DFT results

According to r²SCAN, N_As at the As core of the 30° Shockley partial dislocation in cubic As1 B1 in F-43m (Burgers vector 1/6⟨112⟩, line along ⟨110⟩, glide plane (111), core structure: glide set, with its core atoms paired along the line, one defect per 13.5 Å of line) has a distance from N to its nearest atom (at the core, charge -2) of 1.53 Å, a Löwdin charge of N (at the core, charge -2) of -0.41 e, a distance of its best site from the core's centre (charge -2) of 0.9 Å and an excess Voronoi volume of its best site in the clean core (charge -2) of 12.8 %.